First-principles data

substitutional defect Zn_S in an unsupported 2H-MoS₂ sheet one monolayer thick / r2SCAN+rVV10 (remark: not checked against measurements) / formation energy of the neutral defect, with Zn from its hcp phase and S from its α phase: 3.57 eV